α-quartz SiO2 in P3221, N on O's site next to Sn on Si's site, charge -1
functional: r²SCAN
remark: such values missed their lab check
initial-state Si 2p core-level binding energy shift relative to the pristine crystal for an atom 3.4 Å from the defect center: -1.08 eV
initial-state O 1s ΔBE referenced to the defect-free host (1 atom, distance to defect center 3.4 Å, algebraic minimum over 2 nonequivalent sites at that distance): -1.18 eV
initial-state O 1s core-level binding energy shift relative to the pristine crystal for an atom 3.4 Å from the defect center (higher value of 2 inequivalent site types at that distance): -0.77 eV
initial-state Si 2p core-level binding energy shift relative to the pristine crystal for an atom 3.5 Å from the defect center: -0.66 eV
initial-state O 1s core-level binding energy shift relative to the pristine crystal for an atom 3.7 Å from the defect center: -0.86 eV
initial-state Si 2p core-level binding energy shift relative to the pristine crystal for an atom 3.9 Å from the defect center: -0.86 eV

4H-silicon carbide, H in an interstitial position adjacent to a C antisite on the Si site (H_{i}–C_{Si}), 4H phase, q = -1, Si lattice site with 4 Si–C distances of 1.88–1.89 Å
functional: r²SCAN
remark: such values missed their lab check; the frozen core may make Si's shifts 10 to 20% too large
initial-state Si 2p core-level shift (CLS, binding-energy scale) from the perfect lattice for one atom in the shell 3.0 Å from the defect center, ranked 3rd of the shell's 3 site classes by decreasing value: -0.94 eV
mean initial-state Si 2p binding energy shift from the pristine crystal for 2 atoms at 3.0 Å from the defect centre, 2nd highest in value of 3 inequivalent sets there: -0.87 eV
average Si 2p BE shift vs. the defect-free crystal in the initial-state approximation (3 atoms 3.0 Å from the defect centre, highest-valued of 3 groups at this distance): -0.26 eV
initial-state Si 2p ΔBE referenced to the defect-free host (1 atom, distance to defect center 3.2 Å, algebraic minimum over 2 nonequivalent sites at that distance): -0.56 eV
average initial-state Si 2p core-level shift (CLS, binding-energy scale) from pristine bulk for 2 atoms in the shell 3.2 Å from the defect center, higher in value of the shell's 2 environments: -0.49 eV

diamond cubic Si in Fd-3m, Ge on Si's site next to Sb on Si's site, charge +1
functional: r²SCAN
remark: such values missed their lab check; one k-point can split like atoms by about 0.3 eV; the frozen core may make Si's shifts 10 to 20% too large
Si 2p ΔBE (initial state, defective minus perfect crystal, 3-atom average at 3.0 Å from the defect center): 0.37 eV
Si 2p ΔBE (initial state, defective minus perfect crystal, 3-atom average at 3.2 Å from the defect center): 0.62 eV
Si 2p ΔBE (initial state, defective minus perfect crystal, 5-atom average at 4.0 Å from the defect center): 0.28 eV
Si 2p ΔBE (initial state, defective minus perfect crystal, 2-atom average at 4.1 Å from the defect center): 0.32 eV
Si 2p ΔBE (initial state, defective minus perfect crystal, 3-atom average at 4.8 Å from the defect center): 0.21 eV

β-silicon nitride, P at the N position (P_{N}), defect charge 0, N site with CN = 3, host d(N–Si) = 1.73–1.74 Å
functional: r²SCAN
remark: such values missed their lab check; the frozen core may make Si's shifts 10 to 20% too large
initial-state Si 2p core-level binding energy shift relative to the pristine crystal, averaged over 2 atoms at 2.1 Å from the defect center (lower value of 2 inequivalent site types at that distance): -0.41 eV
initial-state Si 2p core-level binding energy shift relative to the pristine crystal for an atom 2.1 Å from the defect center (higher value of 2 inequivalent site types at that distance): -0.20 eV
initial-state Si 2p core-level binding energy shift relative to the pristine crystal for an atom 3.0 Å from the defect center: 0.14 eV
Si 2p ΔBE (initial state, defective minus perfect crystal, 2-atom average at 3.4 Å from the defect center): 0.10 eV
Si 2p ΔBE (initial state, defective minus perfect crystal, 2-atom average at 4.2 Å from the defect center): -0.16 eV